{"formula": "H₂O* dissociation to OH* + H* on the (110) face of Al-terminated D0₂₃ (ZrAl3-type) ZrAl₃", "xc": "rev-vdW-DF2", "oxygen-hydrogen distance in the activated complex (bond being broken) [Å]": 1.31, "magnitude of the TS imaginary frequency with the slab atoms held fixed [1/cm]": 1226, "q_ads(TS), net Bader charge [e]": -0.88, "ZPE difference between transition state and initial state [eV]": -0.18}